Computed values

SrMgAlSn2 [I-4m2], point defect Ga_Sn, 1 in 10 by rev-vdW-DF2 (remark: doubtful: it includes the strain energy of another functional's geometry) => energy of substitution -0.16 eV
WMoTe4 [Cmm2], freestanding sheet, 2 layers by rVV10 (remark: doubtful) => effective mass of electrons 0.46 m_e
Mn2FePtNi2 [P4mm], (110) surface, 5.8 Å film by DFT-r2SCAN => DOS near EF (about ±0.2 eV) 0.502 states/eV per atom, maximum local spin moment 4.289 μB
Ti2GaN [R3m], (11-20) surface, 4.4 Å film by BEEF-vdW (remark: doubtful: it includes the strain energy of another functional's geometry) => surface energy σ 2.06 J/m2
CsAsH2 [Cm], (010) surface, 8.9 Å film by DFT-r2SCAN => surface energy σ 0.17 J/m2
InAlGa2P3Sb [Pm] by GAM => orientationally averaged effective hole mass (harmonic average) 0.160 m_e, VRH shear modulus G 40.42 GPa, isotropic Young's modulus in the Voigt–Reuss–Hill (VRH) scheme 99.40 GPa, highest Gamma-point phonon wavenumber of the calculated cell 359.2 1/cm, ΔE_mix vs. Pm InGa3P3Sb and Pm InAl3P3Sb -5.986 meV per atom, ν_VRH 0.230
Co4Al5Si [P-1], Ga substituting for Co (12-fold site), 1 in 12 by DFT-r2SCAN => a-axis lattice constant 4.004 Å, b 5.519 Å, lattice constant c 6.340 Å, average nearest-neighbor distance at the 12-coordinate dopant site 2.623 Å, atomic volume change ΔΩ/Ω0 2.317 %
Ba4Ir2O9 [P-3m1], point defect Br_O (5-fold site), 1 in 18 by DFT-PBEsol => energy of substitution 1.16 eV
Y3Ru2Ni [P4/mmm] by DFT-HSE06 => DOS near EF (about ±0.4 eV) 0.366 states/eV per atom
Sr2AuGa4Ge3 [P-4m2], neutral point defect Xe_i, 40-atom cell by vdW-DF2 => DOS near EF (about ±0.4 eV) 0.311 states/eV per atom
Pt7Ag5 (100) [P2/m], 17.8 Å film by DFT-r2SCAN => mean distance to the closest neighbouring atom 2.757 Å, distance between the top and bottom atomic planes of the slab 16.37 Å, minimum nearest-neighbour distance 2.663 Å
CaZn11 [I4_1/amd], point defect Ga_Zn (site 3 of 3), 1 in 22 by r2SCAN+D3(BJ) => DOS near EF (about ±0.4 eV) 0.195 states/eV per atom
EuRhSi3 (100) [I4mm], 6.2 Å film by DFT-PBEsol => magnetic moment 1.37 μB per atom
Y3PdZn3Si2 [P-62m] by DFT-HSE06 => calculated band gap 0.00 eV
KZnP (11-20) [P6_3/mmc], 8.1 Å film by DFT-HSE06 => E_vac − E_CBM 2.10 eV
Ga4NP2Sb [Pmm2] by DFT-r2SCAN => a-axis lattice constant 3.808 Å, b 3.830 Å, lattice constant c 10.71 Å